Calculated properties

DFT-HSE06 predicts that substitutional nitrogen on the oxygen site in bixbyite Y$_2$O$_3$ (charge +3, spin 1, about C1 symmetry, nucleus: Y with 5 O at 2.15 to 2.30 Å and 1 N at 2.72 Å, 2.72 Å from the atom with the most spin) (remark: this charge is never the stable one; the isotropic part lacks core polarization) has a smallest-magnitude principal value of the ⁸⁹Y hyperfine tensor of -0.59 MHz, an intermediate-magnitude principal value of the ⁸⁹Y hyperfine tensor of -0.63 MHz and a largest-magnitude principal component of A(⁸⁹Y) of -3.54 MHz.